Computed values

* TaNb5As2P4 (P1, No. 1), neutral Ta vacancy, 48-atom cell, μi = μi(pure element): MACE-MPA-0+D3(BJ) (machine-learned potential) formation energy E_f 3.52 eV
* VPtS2Se2 (C2/m, No. 12): rVV10 total magnetic moment per atom 0.19 Bohr magnetons per atom